First-principles data

PBE gives Li4CaMgSn2 [R-3m] a density ρ of 3.436 g/cm^3, an average distance from each atom to its closest neighbor of 2.867 angstrom, an a-axis lattice constant of 4.808 angstrom, a cell parameter along the c axis of 23.86 angstrom and a ⟨d_NN⟩ (Mg site, 8-fold coordination) of 2.888 angstrom. rev-vdW-DF2 gives Ge2Sc2Te5 [P3m1] a density ρ of 5.623 g/cm^3, an average distance from each atom to its closest neighbor of 2.860 angstrom, an a-axis lattice constant of 4.093 angstrom and a cell parameter along the c axis of 35.55 angstrom. PBEsol predicts that MoCo2Al [P4/mmm] has a density ρ of 8.209 g/cm^3, an average distance from each atom to its closest neighbor of 2.517 angstrom, an a-axis lattice constant of 4.254 angstrom, a cell parameter along the c axis of 2.692 angstrom and a ⟨d_NN⟩ (Mo site, 8-fold coordination) of 2.517 angstrom. PBE+D3(BJ) predicts that Al4TeSe2S [P3] has a density ρ of 3.505 g/cm^3, an average distance from each atom to its closest neighbor of 2.430 angstrom, an a-axis lattice constant of 6.516 angstrom and a cell parameter along the c axis of 16.45 angstrom.